DFT results

Formula; Symmetry; System; Functional; Remark; Result; experiment
Cd2Ir2Al3Sn; Cm; -; r2SCAN; -; "mean distance from Sn to its 12 nearest neighbours 3.058 Å; mean distance from Al to its 12 nearest neighbours 2.944 Å"; -
LaCoAl; C2/m; (010) surface, 6.6 Å film; r2SCAN; -; surface energy 1.33 J/m2; -
MoNi2Si2; P4/mbm; -; PBEsol; -; density of states within about 0.4 eV of the Fermi level 0.262 states/eV per atom; -
Nb5Te; Cmmm; -; r2SCAN; -; "lattice constant a 4.588 Å; lattice constant b 13.77 Å; lattice constant c 3.514 Å; density 8.858 g/cm³; mean distance to the nearest neighbour 2.864 Å; shortest distance between two atoms 2.859 Å"; -
hexagonal lanthanum oxysulfide (11-20); -; 6.0 Å film; HSE06@PBE; -; ionization potential 4.68 eV; -
Cu15In4; P4/mmm; Pt(Cu) (site 2 of 6), 3.33% Pt; PBEsol; -; density of states within about 0.4 eV of the Fermi level 0.320 states/eV per atom; -
PtPd5GeSi2; Amm2; Zn(Pd) (site 3 of 3), 1 in 20; PBEsol; -; density of states within about 0.4 eV of the Fermi level 0.173 states/eV per atom; -
HgP2 (001); P43212; 4.9 Å film; HISS; -; electron affinity 3.21 eV; -
Ba3Ru4Ga4; I-43m; Sr(Ba), 16.7% Sr; HSE06; -; calculated gap between filled and empty levels 0.000 eV; -
zinc germanium nitride (ZnGeN2); R3m; (11-20) surface, 9.6 Å film; r2SCAN; -; calculated smallest direct gap 0.508 eV; ZnGeN2 (Pna21): band gap = 3.4 eV (vapor-liquid-solid grown, photoluminescence)
Fe2PtNi; R-3m; -; HSE06; -; magnetic moment 1.84 μB/atom; -
NaGa5S9; P1; close pair; MS0; doubtful: it includes the strain energy of another functional's geometry; interaction energy of the pair (negative for attraction) 0.637 eV; -